Relaxed structures from a DFT study of an In vacancy near the interface of Al2O3 on In-terminated InP(001)

They can include metastable forms and reference structures, such as a clean host or a free molecule. Learned potentials proposed many of the starting structures, and made any amorphous part.

A periodic cell (Al58H2In55O98P48, charge +3), relaxed in r2SCAN:
261
Lattice="11.8136 0 0 0 11.8136 0 0.3338 0.4991 31.6408" pbc="T T T"
In 0.519 0.139 0.033
In 8.984 3.029 0.111
In 11.531 6.245 0.143
O 7.883 10.859 0.103
In 2.748 3.282 0.18
In 6.052 0.032 0.413
In 8.905 9.208 0.83
In 2.927 9.062 0.97
P 4.514 4.732 1.532
P 7.419 1.762 1.69
P 10.292 4.61 1.687
P 7.312 7.463 1.737
P 1.55 1.697 1.812
P 1.366 7.375 1.84
P 10.647 10.75 1.808
P 4.549 10.605 2.029
In 8.992 0.288 3.139
In 5.893 3.253 3.096
In 11.827 3.174 3.162
In 3.076 6.045 3.196
In 8.856 6.078 3.198
In 2.987 0.312 3.347
In 5.968 8.937 3.326
In 0.039 9.086 3.254
P 7.513 10.541 4.619
P 4.546 1.764 4.728
P 1.563 4.587 4.682
P 7.391 4.615 4.706
P 10.376 7.552 4.686
P 10.39 1.73 4.751
P 4.439 7.537 4.803
P 1.557 10.532 4.761
In 6.027 0.189 6.068
In 0.091 6.099 6.117
In 8.931 9.075 6.106
In 0.092 0.234 6.171
In 3.016 3.158 6.205
In 8.902 3.2 6.167
In 5.942 6.034 6.212
In 2.988 9.065 6.224
P 10.425 4.639 7.644
P 7.498 7.572 7.634
P 1.584 1.671 7.73
P 7.399 1.681 7.661
P 1.523 7.565 7.683
P 10.418 10.494 7.651
P 4.522 10.609 7.651
P 4.485 4.577 7.759
In 9.208 0.483 8.865
In 5.705 8.787 8.851
In 11.898 3.188 9.138
In 8.951 6.081 9.121
In 3.063 0.201 9.218
In 5.97 3.106 9.235
In 2.976 6.078 9.152
In 11.897 9.054 9.155
P 7.464 4.648 10.597
P 10.424 7.548 10.616
P 4.476 7.566 10.648
P 1.518 10.558 10.618
P 10.416 1.709 10.667
P 1.537 4.626 10.663
P 4.577 1.587 10.854
In 11.885 0.196 12.13
P 5.96 0.263 12.057
In 8.85 3.147 12.1
In 6.013 6.101 12.082
In 3.016 9.117 12.056
In 2.98 3.164 12.179
In 11.892 6.074 12.19
In 9.153 8.786 12.37
P 4.587 10.775 13.328
P 7.168 1.636 13.408
P 4.499 4.676 13.535
P 1.438 1.76 13.607
P 10.325 4.612 13.633
P 7.387 7.581 13.638
P 1.522 7.694 13.613
P 10.291 10.622 13.569
In 3.006 0.254 14.91
In 8.787 0.345 15.038
In 3.067 6.176 14.985
In 5.981 9.283 14.965
In 5.872 3.185 15.082
In 11.67 9.032 15.124
In 11.661 3.067 15.215
In 8.933 6.105 15.208
P 1.784 4.43 16.349
P 1.384 10.697 16.337
P 4.728 1.332 16.407
P 4.578 7.66 16.44
P 7.303 10.749 16.503
P 10.372 1.467 16.649
P 7.419 4.545 16.613
P 10.502 7.442 16.703
In 2.88 9.099 17.554
In 8.881 9.116 17.581
In 3.123 2.67 17.671
In 6.359 6.451 17.916
In 8.901 2.901 18.125
In 1.521 5.717 18.399
O 1.42 7.775 18.359
In 6.096 0.298 18.507
O 7.297 8.125 18.592
In 1.014 11.724 18.679
O 1.523 1.934 18.832
O 4.404 3.345 19.136
O 7.768 1.394 19.163
H 9.565 4.029 19.245
O 2.678 10.396 19.197
O 8.559 10.271 19.378
O 4.327 0.735 19.739
O 3.281 5.981 19.658
O 5.6 10.26 19.798
O 0.706 4.585 19.941
O 5.986 5.891 19.924
Al 0.81 8.342 19.88
Al 7.104 9.303 19.92
O 11.144 9.255 19.934
Al 4.578 4.826 19.994
Al 1.089 2.868 20.273
Al 3.971 10.901 20.326
O 11.588 11.682 20.3
Al 10.014 10.715 20.363
Al 4.367 2.252 20.774
O 11.78 7.073 20.833
Al 7.924 1.44 20.975
O 11.362 2.471 20.998
O 2.239 8.366 20.975
O 6.219 2.21 21.131
O 2.574 2.923 21.236
Al 3.05 6.845 21.189
O 9.494 0.492 21.339
Al 0.396 5.506 21.421
O 7.102 8.261 21.39
Al 6.17 6.729 21.526
O 4.702 4.044 21.575
Al 10.786 8.427 21.628
O 8.487 3.085 21.708
O 9.451 9.675 21.715
Al 11.322 0.831 21.896
O 3.152 10.66 21.953
Al 10.211 3.274 22.128
Al 6.686 3.683 22.148
O 2.079 5.653 22.113
O 4.511 6.916 22.108
O 7.251 11.958 22.131
O 4.237 1.155 22.341
O 10.838 4.925 22.37
O 6.873 5.457 22.543
Al 2.1 9.288 22.542
O 1.213 0.92 22.574
Al 3.018 4.076 22.599
O 0.277 9.155 22.634
O 9.729 7.43 22.66
Al 8.333 8.63 22.744
Al 5.907 1.065 22.836
Al 8.888 11.512 23.031
Al 2.815 12.115 23.025
O 10.773 11.513 23.294
O 10.934 2.295 23.422
O 6.428 2.685 23.587
O 1.547 3.749 23.75
Al 10.155 6.046 23.652
O 2.8 8.094 23.704
O 4.095 4.743 23.876
O 8.438 10.019 23.933
Al 1.017 2.053 23.981
Al 3.746 6.558 24.01
Al 11.746 10.277 24.005
O 8.74 1.148 24.145
O 7.518 7.729 24.061
O 1.774 10.364 24.195
Al 7.13 6.037 24.263
O 8.851 5.207 24.441
O 6.079 0.439 24.595
O 2.751 1.245 24.553
O 11.652 6.378 24.563
Al 7.247 1.754 24.828
O 5.259 6.856 24.85
Al 1.108 5.12 24.872
Al 10.227 1.629 25.081
Al 2.359 8.972 25.196
Al 8.11 8.964 25.346
O 12.018 1.441 25.416
Al 4.987 4.502 25.38
O 6.715 4.758 25.417
O 2.547 5.976 25.372
O 10.952 9.574 25.404
O 6.315 9.576 25.624
O 9.396 7.6 25.757
Al 8.455 4.136 25.891
Al 11.315 7.783 25.866
O 10.151 3.323 25.953
Al 3.649 1.376 26.077
O 4.575 2.932 26.136
Al 5.371 8.165 26.06
Al 6.034 11.249 26.066
O 7.754 2.514 26.275
O 1.206 8.326 26.34
O 3.686 8.751 26.308
O 0.997 4.284 26.445
O 9.681 0.471 26.476
O 4.521 11.798 26.763
O 8.561 9.725 26.94
Al 10.227 10.529 26.89
Al 0.711 0.979 27.001
O 4.461 5.303 26.988
Al 2.587 5.081 27.141
Al 11.358 3.592 27.228
O 11.067 6.537 27.178
Al 9.3 6.643 27.236
O 6.558 7.445 27.232
O 12.021 11.176 27.226
O 2.351 1.433 27.319
O 8.625 5.043 27.434
O 6.893 12.093 27.411
Al 8.388 1.285 27.59
Al 2.571 8.094 27.706
Al 4.785 3.634 27.892
O 11.505 2.003 28.047
O 1.91 6.433 28.088
Al 5.54 6.312 28.234
Al 7.664 8.843 28.291
O 3.041 3.791 28.376
O 10.8 9.413 28.42
Al 12.071 6.135 28.531
O 4.152 7.559 28.476
Al 5.355 12.168 28.537
O 4.858 2.071 28.635
O 6.144 4.612 28.621
O 8.838 7.458 28.678
O 6.115 9.675 28.674
O 8.589 2.668 28.778
O 11.643 4.437 28.81
O 1.987 9.525 28.823
Al 0.393 10.364 28.756
Al 3.043 1.913 28.94
Al 7.873 4.242 28.893
O 9.188 12.098 29.019
Al 10.618 1.226 29.404
O 3.663 11.946 29.353
Al 5.153 8.536 29.557
Al 10.031 8.374 29.684
O 11.491 7.11 29.797
O 8.495 9.523 29.82
O 6.079 7.061 29.916
O 11.778 11.72 29.878
Al 3.002 10.489 29.953
Al 8.017 11.193 29.982
O 6.425 12.03 30.015
O 1.739 2.168 30.165
Al 0.545 3.495 30.153
O 8.109 4.821 30.605
O 10.906 2.474 30.726
O 4.142 9.347 30.698
H 4.322 2.984 30.886
O 1.262 4.736 31.193
O 2.09 10.813 31.42
O 10.382 8.381 31.451
In 6.781 6.186 31.617

A periodic cell (Al58H2In55O98P48, charge +3), relaxed in r2SCAN:
261
Lattice="11.8136 0 0 0 11.8136 0 0.3338 0.4991 31.6408" pbc="T T T"
In 0.51 0.158 0.056
In 8.982 3.074 0.144
O 7.899 10.893 0.119
In 2.75 3.334 0.206
In 11.51 6.307 0.166
In 6.066 0.07 0.438
In 8.925 9.259 0.892
In 2.928 9.1 0.994
P 4.515 4.785 1.544
P 7.416 1.812 1.719
P 10.284 4.669 1.707
P 1.547 1.739 1.816
P 7.309 7.518 1.752
P 1.351 7.427 1.863
P 10.651 10.811 1.85
P 4.541 10.659 2.042
In 5.904 3.331 3.131
In 8.989 0.346 3.187
In 11.834 3.226 3.169
In 3.076 6.099 3.209
In 8.847 6.137 3.232
In 5.976 9.011 3.35
In 0.043 9.146 3.3
In 2.972 0.361 3.373
P 4.543 1.825 4.726
P 1.558 4.647 4.692
P 10.357 7.624 4.719
P 7.515 10.602 4.662
P 10.401 1.804 4.764
P 7.38 4.71 4.754
P 4.431 7.606 4.799
P 1.542 10.597 4.804
In 6.019 0.274 6.101
In 0.085 6.163 6.126
In 11.867 0.291 6.22
In 3.023 3.221 6.202
In 8.913 3.27 6.18
In 2.997 9.123 6.242
In 8.928 9.14 6.183
In 5.959 6.187 6.261
P 7.453 1.753 7.635
P 4.526 10.634 7.631
P 1.598 1.731 7.734
P 4.489 4.67 7.739
P 10.421 4.726 7.664
P 1.51 7.634 7.7
P 7.43 7.735 7.735
P 10.365 10.62 7.715
In 8.906 0.339 9.137
In 6.033 3.205 9.138
In 11.899 3.24 9.113
In 2.994 6.154 9.135
In 8.963 6.233 9.101
In 11.829 9.113 9.13
In 3.115 0.246 9.162
In 5.944 9.241 9.176
P 10.434 1.754 10.601
P 7.484 4.744 10.567
P 4.516 7.656 10.633
P 1.536 10.626 10.62
P 4.722 1.614 10.741
P 1.556 4.673 10.655
P 10.359 7.687 10.683
P 7.3 10.859 10.746
In 2.672 8.794 11.854
In 8.91 3.219 11.996
In 11.802 0.215 12.094
P 5.956 0.276 12.109
In 3.054 3.144 12.07
In 5.985 6.129 12.065
In 11.807 6.097 12.127
In 8.81 9.189 12.095
P 7.313 1.653 13.285
P 1.428 1.789 13.514
P 4.523 4.636 13.505
P 10.33 4.625 13.619
P 7.432 7.6 13.572
P 10.3 10.592 13.563
P 1.453 7.601 13.687
In 8.842 0.348 14.966
In 5.908 3.099 14.979
In 3.063 6.068 14.963
In 11.555 8.98 15.076
In 2.667 0.435 15.167
In 11.636 3.077 15.186
In 8.92 6.106 15.153
In 6.194 8.934 15.278
P 4.72 1.231 16.322
P 1.786 4.362 16.368
P 1.276 10.588 16.407
P 4.521 7.51 16.537
P 7.306 10.78 16.474
P 10.38 1.455 16.64
P 7.429 4.483 16.556
P 10.463 7.403 16.715
In 2.872 9.053 17.585
In 8.892 9.106 17.602
In 3.151 2.612 17.687
In 6.415 6.341 17.955
In 8.899 2.875 18.116
In 1.529 5.669 18.406
O 1.399 7.728 18.361
In 6.096 12.065 18.533
O 7.266 8.102 18.559
In 1.003 11.679 18.731
O 1.532 1.887 18.844
O 4.415 3.315 19.131
O 7.757 1.367 19.16
O 2.695 10.378 19.196
H 9.512 4.016 19.251
O 8.537 10.247 19.373
O 4.324 0.716 19.729
O 3.276 5.949 19.664
O 5.595 10.235 19.804
O 0.693 4.551 19.944
O 5.991 5.838 19.946
Al 0.775 8.291 19.878
O 11.127 9.23 19.923
Al 7.089 9.259 19.917
Al 4.567 4.792 20.007
Al 1.079 2.833 20.28
Al 3.969 10.883 20.343
O 11.573 11.65 20.335
Al 9.995 10.691 20.379
Al 4.36 2.221 20.794
O 11.744 7.036 20.833
Al 7.905 1.419 20.982
O 11.346 2.445 20.999
O 2.208 8.333 20.967
O 6.206 2.192 21.13
O 2.565 2.893 21.24
Al 3.032 6.819 21.193
O 9.47 0.466 21.341
Al 0.374 5.473 21.426
O 7.09 8.222 21.381
Al 6.154 6.696 21.545
O 4.68 4.012 21.585
Al 10.764 8.394 21.634
O 8.472 3.06 21.713
O 9.427 9.63 21.699
Al 11.302 0.815 21.923
O 3.131 10.629 21.95
Al 10.195 3.25 22.136
O 2.058 5.626 22.109
O 4.495 6.896 22.103
O 7.23 11.937 22.136
Al 6.677 3.655 22.162
O 4.226 1.103 22.34
O 10.819 4.899 22.38
Al 2.074 9.26 22.538
O 1.199 0.898 22.586
Al 2.998 4.055 22.611
O 6.853 5.427 22.559
O 0.254 9.128 22.636
O 9.709 7.401 22.668
Al 8.316 8.603 22.747
Al 5.89 1.029 22.864
Al 8.863 11.503 23.048
Al 2.793 12.075 23.046
O 10.748 11.481 23.29
O 10.917 2.262 23.421
O 6.407 2.655 23.593
Al 10.134 6.023 23.667
O 2.777 8.074 23.701
O 1.527 3.731 23.756
O 4.074 4.729 23.883
O 8.421 9.996 23.925
Al 1.011 2.03 23.997
Al 3.719 6.54 24.03
Al 11.725 10.255 24.01
O 7.493 7.71 24.057
O 8.723 1.137 24.152
O 1.759 10.35 24.183
Al 7.107 6.02 24.279
O 8.826 5.189 24.449
O 6.071 0.414 24.611
O 2.741 1.23 24.561
O 11.63 6.359 24.573
Al 7.229 1.737 24.846
Al 1.087 5.103 24.886
O 5.237 6.845 24.854
Al 10.207 1.625 25.102
Al 2.339 8.956 25.197
Al 8.085 8.951 25.348
O 11.999 1.425 25.423
Al 4.961 4.492 25.398
O 6.69 4.742 25.428
O 2.524 5.965 25.377
O 10.931 9.563 25.409
O 6.292 9.562 25.617
O 9.371 7.588 25.759
Al 8.435 4.129 25.91
Al 11.291 7.772 25.877
O 10.138 3.321 25.959
Al 3.631 1.366 26.098
O 4.556 2.922 26.147
Al 5.348 8.156 26.068
Al 6.017 11.229 26.093
O 7.742 2.506 26.282
O 1.183 8.318 26.338
O 3.662 8.74 26.309
O 9.658 0.466 26.484
O 0.979 4.271 26.456
O 4.5 11.785 26.772
O 8.533 9.725 26.933
Al 10.204 10.526 26.902
Al 0.687 0.976 27.017
O 4.435 5.298 26.997
Al 11.338 3.594 27.247
Al 2.561 5.074 27.163
O 11.041 6.538 27.194
O 6.534 7.437 27.232
O 12.002 11.17 27.234
O 2.329 1.429 27.33
Al 9.272 6.648 27.253
O 8.602 5.045 27.446
O 6.876 12.091 27.424
Al 8.369 1.286 27.61
Al 2.543 8.092 27.717
Al 4.765 3.628 27.91
O 11.475 2.001 28.051
O 1.876 6.433 28.096
Al 5.517 6.314 28.25
Al 7.624 8.859 28.292
O 3.022 3.786 28.385
O 10.767 9.425 28.427
O 4.122 7.553 28.484
O 4.839 2.061 28.643
O 6.12 4.615 28.634
Al 12.038 6.141 28.558
O 6.052 9.682 28.634
Al 5.338 12.153 28.56
O 8.805 7.475 28.683
O 8.553 2.676 28.784
O 11.629 4.438 28.823
O 1.957 9.523 28.832
Al 0.365 10.37 28.774
Al 7.85 4.251 28.916
Al 3.022 1.909 28.958
O 9.179 12.113 29.032
Al 10.609 1.238 29.43
O 3.64 11.941 29.361
Al 5.121 8.546 29.557
Al 9.987 8.4 29.696
O 11.437 7.115 29.813
O 8.441 9.541 29.808
O 6.066 7.083 29.915
O 11.763 11.728 29.892
Al 2.973 10.489 29.968
Al 8.015 11.215 30.01
O 6.412 12.024 30.037
O 1.711 2.169 30.169
Al 0.537 3.512 30.18
O 8.096 4.847 30.617
O 10.887 2.497 30.74
O 4.117 9.35 30.707
H 4.291 3.041 30.868
O 1.256 4.764 31.199
O 10.376 8.457 31.448
O 2.07 10.825 31.433
In 6.779 6.234 31.631

A periodic cell (Al58H2In55O98P48, charge +3), relaxed in r2SCAN:
261
Lattice="11.8136 0 0 0 11.8136 0 0.3338 0.4991 31.6408" pbc="T T T"
In 6.392 5.564 0.011
O 7.522 10.626 0.041
In 2.684 3.165 0.211
In 11.62 6.167 0.191
In 5.924 0.087 0.336
In 8.993 3.036 0.263
In 8.785 9.101 0.608
In 2.874 9.088 0.906
P 4.451 4.628 1.549
P 7.363 1.705 1.698
P 7.257 7.379 1.716
P 10.502 10.672 1.714
P 1.444 1.617 1.834
P 10.303 4.613 1.766
P 1.381 7.381 1.852
P 4.484 10.614 2.001
In 8.901 0.188 3.144
In 5.849 3.189 3.147
In 11.78 3.119 3.222
In 3.057 6.016 3.206
In 8.802 6.056 3.235
In 11.76 9.069 3.211
In 5.932 8.934 3.274
In 2.901 0.248 3.377
P 4.479 1.698 4.735
P 10.306 1.661 4.726
P 1.53 4.559 4.683
P 7.348 4.575 4.729
P 10.318 7.544 4.692
P 7.444 10.486 4.653
P 4.421 7.512 4.765
P 1.45 10.476 4.766
In 5.95 0.142 6.148
In 11.85 6.071 6.123
In 11.787 0.189 6.197
In 2.983 3.124 6.222
In 8.836 3.115 6.201
In 5.92 6.053 6.236
In 2.954 9.023 6.211
In 8.877 9.037 6.189
P 10.379 4.586 7.615
P 4.459 10.498 7.638
P 1.502 1.637 7.672
P 7.392 1.612 7.675
P 4.468 4.555 7.725
P 1.483 7.526 7.655
P 7.412 7.555 7.676
P 10.313 10.527 7.688
In 11.842 3.129 9.135
In 8.9 6.041 9.102
In 2.986 6.073 9.133
In 11.828 9.051 9.098
In 3.016 0.172 9.157
In 8.813 0.16 9.226
In 5.921 3.019 9.224
In 5.936 9.066 9.167
P 10.379 7.541 10.539
P 10.363 1.67 10.622
P 1.522 4.607 10.611
P 7.449 4.563 10.606
P 4.462 7.536 10.598
P 1.496 10.498 10.578
P 4.514 1.496 10.71
P 7.292 10.555 10.698
In 3.024 3.069 12.045
In 8.814 8.973 11.982
In 11.869 0.192 12.065
In 9.073 3.298 12.112
In 5.991 6.084 12.051
In 0.155 6.229 12.063
In 3.058 9.11 12.064
P 4.623 10.702 13.22
P 10.389 10.38 13.407
P 4.562 4.536 13.496
P 10.464 4.878 13.55
P 1.497 1.699 13.559
P 7.406 7.563 13.58
P 1.599 7.657 13.613
P 8.105 2.129 14.183
In 8.757 11.586 14.839
In 3.08 11.929 14.834
In 3.107 6.051 14.917
In 5.854 9.167 14.86
In 11.745 3.2 14.957
In 11.707 8.958 15.083
In 5.996 3.234 15.169
In 8.929 6.18 15.167
P 9.655 1.973 15.822
P 1.279 10.782 16.349
P 4.765 1.324 16.367
P 1.794 4.371 16.357
P 4.477 7.622 16.448
P 7.199 10.601 16.479
P 7.377 4.741 16.713
P 10.49 7.466 16.717
In 2.782 9.117 17.49
In 8.864 9.097 17.64
In 3.152 2.615 17.677
In 8.75 2.98 18.037
In 6.258 6.587 17.977
In 1.568 5.717 18.379
O 1.373 7.769 18.371
In 6.071 0.336 18.465
O 7.295 8.168 18.706
In 1.101 11.706 18.768
O 1.535 1.935 18.863
H 9.974 3.647 19.034
O 7.758 1.424 19.125
O 4.389 3.375 19.151
O 2.737 10.385 19.182
O 8.573 10.319 19.404
O 4.285 0.78 19.721
O 3.298 6.02 19.68
O 5.632 10.344 19.836
O 0.737 4.612 19.939
Al 0.756 8.317 19.891
Al 4.585 4.851 20.009
O 5.973 5.941 19.979
O 11.105 9.259 19.979
Al 7.119 9.377 19.994
Al 1.113 2.896 20.291
Al 3.987 10.941 20.329
O 11.607 11.683 20.339
Al 10.017 10.74 20.402
Al 4.357 2.275 20.781
Al 7.936 1.457 20.95
O 11.735 7.082 20.876
O 11.379 2.502 21.005
O 2.198 8.382 20.972
O 6.22 2.211 21.124
Al 3.064 6.892 21.208
O 9.503 0.527 21.336
O 2.591 2.975 21.273
Al 0.422 5.523 21.419
O 7.091 8.319 21.462
O 4.738 4.07 21.593
Al 6.167 6.777 21.572
O 8.49 3.121 21.661
Al 10.753 8.447 21.666
O 9.425 9.725 21.784
Al 11.317 0.871 21.909
O 3.128 10.694 21.933
Al 10.211 3.299 22.117
Al 6.676 3.705 22.131
O 2.092 5.694 22.119
O 7.266 11.968 22.12
O 4.514 7.008 22.162
O 4.243 1.155 22.333
O 10.861 4.942 22.36
O 6.908 5.482 22.547
Al 2.064 9.335 22.511
O 1.205 0.967 22.576
Al 3.045 4.142 22.637
O 9.705 7.453 22.714
O 0.249 9.185 22.652
Al 5.92 1.089 22.809
Al 8.306 8.658 22.822
Al 2.8 12.147 23.032
Al 8.868 11.51 23.054
O 10.747 11.557 23.316
O 10.927 2.327 23.42
O 6.453 2.707 23.573
Al 10.222 6.052 23.645
O 2.748 8.16 23.705
O 1.564 3.804 23.785
O 4.126 4.88 23.869
Al 1.022 2.102 23.985
Al 3.743 6.678 24.046
O 8.382 10.029 24.018
Al 11.722 10.321 24.006
O 7.468 7.721 24.121
O 1.745 10.471 24.147
O 8.732 1.167 24.157
Al 7.32 5.995 24.232
O 8.938 5.166 24.428
O 2.752 1.345 24.529
O 6.077 0.453 24.56
O 11.688 6.406 24.571
Al 7.237 1.776 24.828
Al 1.136 5.153 24.924
Al 10.237 1.635 25.073
O 5.116 6.907 25.111
Al 2.314 9.099 25.156
O 12.022 1.466 25.414
Al 4.994 4.806 25.429
O 6.765 4.847 25.443
O 2.582 5.993 25.441
Al 8.039 8.944 25.444
O 10.949 9.593 25.4
O 9.405 7.574 25.797
O 6.267 9.581 25.805
Al 8.488 4.12 25.913
Al 11.324 7.812 25.872
O 10.166 3.32 25.952
Al 5.947 11.29 26.026
Al 3.616 1.564 26.057
O 4.524 3.148 26.125
O 7.736 2.517 26.302
O 1.207 8.371 26.297
O 3.616 9.028 26.265
Al 5.257 8.219 26.358
O 9.68 0.459 26.472
O 1 4.356 26.509
O 4.479 11.963 26.721
Al 10.261 10.527 26.901
Al 0.683 1.048 27.026
O 8.623 9.693 27.011
O 4.528 5.431 27.142
Al 2.63 5.174 27.181
O 11.151 6.567 27.195
O 12.029 11.226 27.219
O 2.316 1.577 27.304
Al 11.345 3.644 27.258
Al 9.383 6.611 27.276
O 6.772 7.49 27.346
O 6.83 12.089 27.373
O 8.736 4.995 27.467
Al 8.365 1.195 27.564
Al 2.571 8.264 27.637
Al 4.805 3.741 27.893
O 11.465 2.054 28.072
O 2.037 6.573 28.122
O 4.417 7.881 28.166
Al 5.735 6.31 28.263
O 3.054 3.901 28.422
Al 7.902 8.744 28.386
O 10.898 9.375 28.402
Al 5.299 0.52 28.478
Al 0.372 6.184 28.538
O 4.823 2.19 28.616
O 6.289 4.581 28.587
O 8.8 2.591 28.761
O 11.657 4.504 28.837
O 9.013 7.367 28.783
O 1.991 9.623 28.78
Al 0.38 10.455 28.772
Al 3.007 2.028 28.932
Al 7.998 4.158 28.919
O 9.029 11.999 29.01
O 6.516 9.686 29.058
O 3.631 12.035 29.296
Al 10.369 1.337 29.367
Al 5.263 8.587 29.583
Al 10.242 8.322 29.744
O 11.708 7.166 29.833
O 11.638 11.803 29.842
O 8.784 9.472 29.943
Al 3.004 10.568 29.905
Al 7.77 10.996 29.883
O 6.336 12.157 29.937
O 5.923 6.975 29.973
O 1.712 2.219 30.172
Al 0.479 3.504 30.173
O 8.119 4.732 30.636
O 4.131 9.387 30.61
O 10.84 2.504 30.753
H 4.297 2.832 30.972
O 1.233 4.713 31.238
O 2.044 10.852 31.346
O 10.47 8.237 31.547
In 0.718 0.63 31.634
